Computed values

Formula & Space group & Case & Method & Remark & Energy of substitution [eV] \\
\hline
SnGe2Si5 & Pmm2 & As substituting for Ge (site 2 of 2), 1 in 8 & DFT (PBEsol) & doubtful & 0.41 \\
In6Ga2As5Sb3 & Pm & Te substituting for As (site 3 of 5), 1 in 10 & r²SCAN+D3(BJ)-ATM+SOC & - & 0.40 \\
trigonal ordered ZnS$_{0.25}$Te$_{0.75}$ & P3m1, #156 & Zn-site Ga (Ga$_\text{Zn}$) (site 4 of 4), 1/16 substitution & DFT (r2SCAN) & - & 1.33 \\
triclinic Hf$_2$TiPd$_2$Ni$_2$Sb$_4$ & P1, #1 & Ni-site Ag (Ag$_\text{Ni}$) (site 1 of 2), 1/6 substitution & DFT (r2SCAN) & - & 1.52 \\